Calculated properties

DFT (LDA) predicts that cubic ReFe2Si (space group No. 225) has a density of states within about 0.2 eV of the Fermi level of 0.831 states/eV per atom, a mean Fermi velocity of 2.716 10⁵ m/s, a spin polarisation near the Fermi level of 60.79 % and a largest spin moment on one atom of 1.119 μB.

DFT (r2SCAN) predicts that hexagonal VRu3 (space group No. 194) has a density of states within about 0.2 eV of the Fermi level of 1.336 states/eV per atom.

SG4 predicts that B19 TiPt (space group No. 51) (+1.5% uniaxial strain along [010]) has a density of states within about 0.2 eV of the Fermi level of 1.060 states/eV per atom, a mean Fermi velocity of 3.071 10⁵ m/s, an energy relative to the unstrained cell of 3.474 meV/atom and a uniaxial stress, positive in tension of 4.889 GPa.

DFT-PBEsol predicts that tetragonal Co4AgPd (space group No. 123) has a density of states within about 0.2 eV of the Fermi level of 0.860 states/eV per atom, a spin polarisation near the Fermi level of -61.13 % and a largest spin moment on one atom of 1.708 μB.

MS-B86bl predicts that AsSb5 (space group Cm) (-1.6% biaxial strain in the (001) plane) has a density of states within about 0.2 eV of the Fermi level of 0.110 states/eV per atom.

LAK gives rhombohedral NbSi4C5 (space group No. 160) a density of states within about 0.2 eV of the Fermi level of 0.289 states/eV per atom.

DFT-PBEsol predicts that AgBi2Sb (space group P2/m) (on the lattice of AgSn2Sb) has a density of states within about 0.2 eV of the Fermi level of 0.426 states/eV per atom and a mean Fermi velocity of 8.653 10⁵ m/s.

r²SCAN+rVV10 predicts that tetragonal Zr2PdNiCu2In2 (space group No. 115) has a density of states within about 0.2 eV of the Fermi level of 0.392 states/eV per atom.

BEEF-vdW predicts that orthorhombic Zr3Rh2PdAlIn2 (space group No. 38) has a density of states within about 0.2 eV of the Fermi level of 0.545 states/eV per atom.

SG4 gives monoclinic Sn2InTe4 (space group No. 10) a density of states within about 0.2 eV of the Fermi level of 0.383 states/eV per atom.

DFT (LDA) predicts that Ga2S2Te (space group Immm) has a density of states within about 0.2 eV of the Fermi level of 0.251 states/eV per atom.

SCAN predicts that orthorhombic HfNb2MoAs4 (space group No. 25) (on the lattice of TaNb2MoAs4) (remark: doubtful: the average over energy may be far from the value at the Fermi level itself, and can even change the other way) has a density of states within about 0.2 eV of the Fermi level of 0.259 states/eV per atom.

optB88-vdW gives monoclinic TiNbGe2Si2 (space group No. 5) (-2.4% uniaxial strain along [010]) a density of states within about 0.2 eV of the Fermi level of 0.326 states/eV per atom, an energy relative to the unstrained cell of 6.387 meV/atom and a uniaxial stress, positive in tension of -5.706 GPa.

DFT (r2SCAN) predicts that Pb7Bi2 (space group P-31m) (-0.8% biaxial strain in the (0001) plane) (remark: doubtful: the k-mesh, or the interpolation on it, may be too coarse) has a density of states within about 0.2 eV of the Fermi level of 0.596 states/eV per atom, an energy relative to the unstrained cell of 1.189 meV/atom and a mean in-plane stress, positive in tension of -0.659 GPa.

DFT (r2SCAN) gives hexagonal HfRuGe (space group No. 187) (on the lattice of NbRuGe) a density of states within about 0.2 eV of the Fermi level of 0.645 states/eV per atom, a mean Fermi velocity of 4.768 10⁵ m/s, a shear modulus (Hill average) of 68.53 GPa, a Young's modulus (Hill average) of 188.2 GPa, an elastic constant C11 of 397.1 GPa and an elastic constant C12 of 245.0 GPa.

TM predicts that orthorhombic SrLa3Te4 (space group No. 65) has a density of states within about 0.2 eV of the Fermi level of 0.592 states/eV per atom.

hybrid DFT (HSE06) predicts that orthorhombic ZrSc2Pt3In3 (space group No. 38) has a density of states within about 0.2 eV of the Fermi level of 0.411 states/eV per atom.

DFT (LDA) gives hexagonal Ni2Ge (space group No. 189) (on the lattice of Pt2Ge) a density of states within about 0.2 eV of the Fermi level of 0.471 states/eV per atom.

TASK predicts that MnCo2Ge (space group Fm-3m) (+0.8% biaxial strain in the (001) plane) has a density of states within about 0.2 eV of the Fermi level of 0.447 states/eV per atom, a mean Fermi velocity of 4.552 10⁵ m/s, a spin polarisation near the Fermi level of 6.59 % and a largest spin moment on one atom of 3.552 μB. In experiments on unstrained MnCo2Ge (Fm-3m), the ordered moment is 3.61 μB (for Mn, spin moment, neutron scattering).

DFT (LDA) predicts that W4Ru3Al (space group Pmmm) has a density of states within about 0.2 eV of the Fermi level of 1.105 states/eV per atom.

optPBE-vdW predicts that GdPd2Si2 (space group I4/mmm) (-1.5% uniaxial strain along [001]) has a density of states within about 0.2 eV of the Fermi level of 0.548 states/eV per atom, a spin polarisation near the Fermi level of -16.63 %, a largest spin moment on one atom of 6.771 μB, an energy relative to the unstrained cell of 1.303 meV/atom and a uniaxial stress, positive in tension of -1.433 GPa.

SOGGA11 gives orthorhombic Zr3GeP (space group No. 63) a density of states within about 0.2 eV of the Fermi level of 0.670 states/eV per atom.

SCAN gives Lu2SiSe (space group R-3m) a density of states within about 0.2 eV of the Fermi level of 0.162 states/eV per atom and a mean Fermi velocity of 5.771 10⁵ m/s.

MVS gives Cu8Ge (space group I4/mmm) (at 20 GPa) a density of states within about 0.2 eV of the Fermi level of 0.255 states/eV per atom.